Calculated properties

r²SCAN gives an In atom (neighbours O at 2.08, 2.12, 2.12, 2.19, 2.24 and 2.60 Å; nearest metal Ga at 3.12 Å) in amorphous InGaZnO4 with a low mass density of 5.53 g cm⁻³ (defect-free, quenched sample 3) (remark: not checked against measurements; a learned potential made the glass) an In 1s binding energy shift in the initial-state approximation, relative to the In mean in the pristine film of 0.24 eV.